Simulation summary

crystal & symmetry & system & method & median phonon mean free path for heat conduction [nm] & median group speed of heat-conducting phonon modes [km s⁻¹] & median τ of heat-carrying phonons [ps] \\
\hline
AgHf2TeO8 & Cmmm & at 300 K & r2SCAN & 42 & 2.9 & 12 \\
Dy$_4$B$_6$O$_{15}$ & C2/c, No. 15 & for T = 600 K & r2SCAN & 13 & 2.8 & 4.7 \\
La$_2$ThS$_5$ & Pnma, No. 62 & for T = 600 K & r2SCAN & 21 & 2.3 & 7.3 \\
monoclinic AgSeO4 & C2/c & at 300 K & r2SCAN & 19 & 2.0 & 9.2 \\